DFT results

r2SCAN gives Nb2Te3 (P21/m) a minimum niobium–tellurium bond distance d_min of 2.70 angstrom.

r2SCAN+U gives tetragonal Ba2 O6 Pu1 Y1 (I4/m, no. 87) a minimum plutonium–oxygen bond distance d_min of 2.14 angstrom, a minimum yttrium–oxygen bond distance d_min of 2.24 angstrom and a minimum barium–oxygen bond distance d_min of 2.79 angstrom.

r2SCAN+rVV10 gives monoclinic Cl4 Ga1 Tl1 (P21/m, no. 11) a minimum gallium–chlorine bond distance d_min of 2.18 angstrom and a minimum thallium–chlorine bond distance d_min of 3.23 angstrom.

r2SCAN+U predicts that monoclinic O4 V1 Zn2 (C2/m, no. 12) has a minimum vanadium–oxygen bond distance d_min of 1.87 angstrom and a minimum zinc–oxygen bond distance d_min of 1.89 angstrom.

r2SCAN+rVV10 gives orthorhombic Ra3 S7 Th1 (Imm2, no. 44) a NN S–S separation of 2.10 angstrom, a minimum thorium–sulfur bond distance d_min of 2.83 angstrom and a minimum radium–sulfur bond distance d_min of 3.22 angstrom.

r2SCAN+U+rVV10 gives monoclinic Cl1 I3 Mn2 (C2/m, no. 12) a minimum manganese–chlorine bond distance d_min of 2.57 angstrom and a minimum manganese–iodine bond distance d_min of 2.84 angstrom.

r2SCAN+rVV10 gives triclinic C22H28I4N4O2PtS2 (P-1, no. 2) a minimum platinum–sulfur bond distance d_min of 2.31 angstrom, a minimum platinum–iodine bond distance d_min of 2.61 angstrom and a NN I–I separation of 2.82 angstrom.

r2SCAN+rVV10 gives monoclinic Cl6 In1 Na1 Zn2 (C2/c, no. 15) a minimum zinc–chlorine bond distance d_min of 2.21 angstrom, a minimum sodium–chlorine bond distance d_min of 2.70 angstrom and a minimum indium–chlorine bond distance d_min of 3.01 angstrom.

r2SCAN predicts that SrBi3CuS6 (Pmc21) has a minimum copper–sulfur bond distance d_min of 2.30 angstrom, a minimum bismuth–sulfur bond distance d_min of 2.60 angstrom and a minimum strontium–sulfur bond distance d_min of 3.02 angstrom.

r2SCAN+rVV10 gives Ba2GaZrSe5 (Cmc21) a minimum gallium–selenium bond distance d_min of 2.37 angstrom, a minimum zirconium–selenium bond distance d_min of 2.59 angstrom and a minimum barium–selenium bond distance d_min of 3.23 angstrom.

r2SCAN predicts that tetragonal F8 Hg1 In1 Li2 (I-4m2, no. 119) has a minimum lithium–fluorine bond distance d_min of 1.83 angstrom, a minimum indium–fluorine bond distance d_min of 2.06 angstrom and a minimum mercury–fluorine bond distance d_min of 2.11 angstrom.

r2SCAN gives rhombohedral Nb4 Sn2 V1 (R-3m, no. 166) a minimum niobium–vanadium bond distance d_min of 2.69 angstrom, a NN Nb–Nb separation of 2.76 angstrom and a minimum niobium–tin bond distance d_min of 2.87 angstrom.

r2SCAN gives orthorhombic Al4 La1 Rh1 (Pmma, no. 51) a minimum rhodium–aluminum bond distance d_min of 2.36 angstrom and a minimum lanthanum–rhodium bond distance d_min of 3.05 angstrom.

r2SCAN+U predicts that rhombohedral Al3 Co1 O6 (R3, no. 146) has a minimum aluminum–oxygen bond distance d_min of 1.84 angstrom and a minimum cobalt–oxygen bond distance d_min of 1.92 angstrom.

r2SCAN gives monoclinic Al1 Fe1 Ni3 (C2/m, no. 12) a minimum iron–nickel bond distance d_min of 2.43 angstrom, a NN Ni–Ni separation of 2.44 angstrom and a minimum nickel–aluminum bond distance d_min of 2.45 angstrom.

r2SCAN predicts that Y6As2P3S (C2/m) has a minimum yttrium–phosphorus bond distance d_min of 2.81 angstrom, a minimum yttrium–arsenic bond distance d_min of 2.86 angstrom and a minimum yttrium–sulfur bond distance d_min of 2.88 angstrom.

r2SCAN+rVV10 gives cubic Ca1 Cl8 K6 (Fm-3m, no. 225) a minimum calcium–chlorine bond distance d_min of 2.75 angstrom and a minimum potassium–chlorine bond distance d_min of 3.10 angstrom.

r2SCAN+rVV10 predicts that orthorhombic Pt2 Sb1 Sr2 (Immm, no. 71) has a NN Pt–Pt separation of 2.70 angstrom, a minimum platinum–antimony bond distance d_min of 2.77 angstrom and a minimum strontium–platinum bond distance d_min of 3.16 angstrom.

r2SCAN predicts that monoclinic Na2 O6 Pb1 Rh2 (C2/m, no. 12) has a minimum rhodium–oxygen bond distance d_min of 2.03 angstrom, a minimum lead–oxygen bond distance d_min of 2.20 angstrom and a minimum sodium–oxygen bond distance d_min of 2.32 angstrom.

r2SCAN predicts that orthorhombic Au3 Cu2 Zn1 (Cmmm, no. 65) has a minimum copper–gold bond distance d_min of 2.66 angstrom and a minimum gold–zinc bond distance d_min of 2.67 angstrom.

r2SCAN gives orthorhombic Rh2 Sn4 Y1 (Pnma, no. 62) a minimum rhodium–tin bond distance d_min of 2.68 angstrom and a minimum yttrium–tin bond distance d_min of 3.14 angstrom.

r2SCAN gives tetragonal Ag1 Hf2 In3 (P4/mmm, no. 123) a minimum silver–indium bond distance d_min of 3.00 angstrom and a minimum hafnium–indium bond distance d_min of 3.10 angstrom.

r2SCAN+U+rVV10 predicts that triclinic Cl8 Cu2 K1 Tc1 (P-1, no. 2) has a minimum copper–chlorine bond distance d_min of 2.22 angstrom, a minimum technetium–chlorine bond distance d_min of 2.33 angstrom and a minimum potassium–chlorine bond distance d_min of 3.08 angstrom.

r2SCAN predicts that cubic Ga1 Si1 V6 (Pm-3, no. 200) has a NN V–V separation of 2.29 angstrom, a minimum vanadium–silicon bond distance d_min of 2.62 angstrom and a minimum vanadium–gallium bond distance d_min of 2.65 angstrom.